B2GP-PLYP-D3(BJ)//ωB97X-D3(BJ) run on gas-phase dissociative ionization e⁻ + TaCl4(NMe2) → TaCl4 + NMe2⁺ (rearranged) + 2 e⁻ (remark: not checked against measurements) finished: E_th (thermochemical, 0 K) = 9.19 eV
CCSD(T)//ωB97X-D3(BJ) run on gas-phase dissociative ionization e⁻ + Zr(NMe2)(OH) → Zr(OH) + NMe2⁺ (rearranged) + 2 e⁻ (remark: not checked against measurements; a ground state's spin is unsure) finished: E_th (thermochemical, 0 K) = 9.47 eV
ωB97M-V//ωB97X-D3(BJ) run on the gas-phase dissociative electron attachment e⁻ + PtHMe(cod) → PtHMe⁻ + cod, cod: 1,5-cyclooctadiene (remark: not checked against measurements) finished: E_th (thermochemical, 0 K) = 1.66 eV
PBE0-D3(BJ)//ωB97X-D3(BJ) run on gas-phase ion-pair formation e⁻ + NbF4(OiPr) → NbF3(OiPr)⁺ + F⁻ + e⁻ (remark: not checked against measurements) finished: E_th (thermochemical, 0 K) = 8.87 eV
PBE0-D3(BJ)//ωB97X-D3(BJ) run on the gas-phase dissociative ionization e⁻ + LaCl2(NiPr2) → LaCl(NiPr2) + Cl⁺ + 2 e⁻ (remark: not checked against measurements) finished: E_th (thermochemical, 0 K) = 18.26 eV
B2GP-PLYP-D3(BJ)//ωB97X-D3(BJ) run on gas-phase ion-pair formation e⁻ + Hf(CF3)(NMe2)3 → Hf(NMe2)3⁺ + CF3⁻ + e⁻ (remark: not checked against measurements) finished: E_th (thermochemical, 0 K) = 7.29 eV
PBE0-D3(BJ)//ωB97X-D3(BJ) run on gas-phase dissociative electron attachment e⁻ + As(iPr)3 → As(iPr)2 + iPr⁻ (remark: not checked against measurements) finished: E_th (thermochemical, 0 K) = 2.73 eV
ωB97M-V//ωB97X-D3(BJ) run on gas-phase ion-pair formation e⁻ + MnCp(CO)(CNMe) → MnCp(CNMe)⁻ + CO⁺ + e⁻, CNMe: methyl isocyanide (remark: not checked against measurements; a ground state's spin is unsure; spin-contaminated) finished: E_th (thermochemical, 0 K) = 14.57 eV
PBE0-D3(BJ)//ωB97X-D3(BJ) run on gas-phase dissociative electron attachment e⁻ + LaH(NEtMe)2 → LaH(NEtMe)⁻ + NEtMe (remark: not checked against measurements) finished: E_th (thermochemical, 0 K) = 2.84 eV
ωB97M-V//ωB97X-D3(BJ) run on gas-phase dissociative ionization e⁻ + Fe(cod) → Fe⁺ + cod + 2 e⁻, cod: 1,5-cyclooctadiene (remark: not checked against measurements; spin-contaminated; a ground state's spin is unsure) finished: E_th (thermochemical, 0 K) = 8.72 eV
PBE0-D3(BJ)//ωB97X-D3(BJ) run on the gas-phase dissociative ionization e⁻ + MoCl(NCMe)2 → Mo(NCMe)2⁺ (rearranged) + Cl + 2 e⁻, NCMe: acetonitrile (remark: not checked against measurements) finished: E_th (thermochemical, 0 K) = 9.95 eV
PBE0-D3(BJ)//ωB97X-D3(BJ) run on gas-phase dissociative ionization e⁻ + NbF5(OMe2) → NbF4(OMe2) + F⁺ + 2 e⁻ (remark: not checked against measurements) finished: E_th (thermochemical, 0 K) = 22.69 eV
CCSD(T)//ωB97X-D3(BJ) run on gas-phase dissociative electron attachment e⁻ + SiBr(NMe2)2 → SiBr(NMe2)⁻ + NMe2 (remark: not checked against measurements) finished: E_th (thermochemical, 0 K) = 1.56 eV
CCSD(T)//ωB97X-D3(BJ) run on gas-phase dissociative ionization e⁻ + Te(NEtMe)2 → Te(NEtMe)⁺ + NEtMe + 2 e⁻ (remark: not checked against measurements; a ground state's spin is unsure) finished: E_th (thermochemical, 0 K) = 9.09 eV
B2GP-PLYP-D3(BJ)//ωB97X-D3(BJ) run on gas-phase dissociative ionization e⁻ + GaMe2(hmds) → GaMe(hmds)⁺ + CH3 + 2 e⁻, hmds: bis(trimethylsilyl)amido (remark: not checked against measurements) finished: E_th (thermochemical, 0 K) = 8.62 eV
PBE0-D3(BJ)//ωB97X-D3(BJ) run on gas-phase dissociative ionization e⁻ + SiCl3(hfac) → SiCl2(hfac)⁺ + Cl + 2 e⁻, hfac: hexafluoroacetylacetonato (remark: not checked against measurements) finished: E_th (thermochemical, 0 K) = 10.02 eV
B2GP-PLYP-D3(BJ)//ωB97X-D3(BJ) run on gas-phase dissociative ionization e⁻ + Co(CO)(NO)(thf) → Co(CO)(thf) + NO⁺ + 2 e⁻, thf: tetrahydrofuran (remark: not checked against measurements; spin-contaminated; an electronic state is unsure) finished: E_th (thermochemical, 0 K) = 10.87 eV
CCSD(T)//ωB97X-D3(BJ) run on gas-phase dissociative ionization e⁻ + AlH(SMe) → AlH + SMe⁺ (rearranged) + 2 e⁻ (remark: not checked against measurements) finished: E_th (thermochemical, 0 K) = 10.24 eV
B2GP-PLYP-D3(BJ)//ωB97X-D3(BJ) run on gas-phase dissociative ionization of WCl5(py) forming the WCl4(py)⁺ fragment ion and neutral atomic Cl plus 2 e⁻, py: pyridine (remark: not checked against measurements) finished: E_th (thermochemical, 0 K) = 10.03 eV
r2SCAN-D4//ωB97X-D3(BJ) run on gas-phase dissociative electron attachment e⁻ + Hf(NMe2)3(OSiH3) → Hf(NMe2)2(OSiH3)⁻ + NMe2 (remark: not checked against measurements) finished: E_th (thermochemical, 0 K) = 3.57 eV
ωB97M-V//ωB97X-D3(BJ) run on dissociative electron attachment to gas-phase Y(NCO)3 producing Y(NCO)2⁻ and NCO (remark: not checked against measurements) finished: E_th (thermochemical, 0 K) = 3.67 eV
r2SCAN-D4//ωB97X-D3(BJ) run on gas-phase dissociative electron attachment e⁻ + Sc(NEtMe)2(OH) → Sc(NEtMe)2 + OH⁻ (remark: not checked against measurements) finished: E_th (thermochemical, 0 K) = 3.78 eV
B2GP-PLYP-D3(BJ)//ωB97X-D3(BJ) run on gas-phase dissociative electron capture by [YCl3(thf)] producing Cl⁻ and neutral [YCl2(thf)], thf: tetrahydrofuran (remark: not checked against measurements) finished: E_th (thermochemical, 0 K) = 2.20 eV
CCSD(T)//ωB97X-D3(BJ) run on gas-phase dissociative electron attachment e⁻ + SiF2(NHtBu) → SiF2⁻ + NHtBu (remark: not checked against measurements) finished: E_th (thermochemical, 0 K) = 2.07 eV